According to DFT-r2SCAN, a Ge dopant on a Si site (next to 4 Mo, 1 Si and 4 Ti) in Ti₂Mo₃Si₄ in No. 14 (1-in-16 replacement) has an energy of substitution of 0.6 eV. At the rVV10 level, a Te dopant on a S site (site 2 of 2) in tantalum disulfide (TaS₂) in No. 166 (1-in-16 replacement) shows an energy of substitution of 1.5 eV.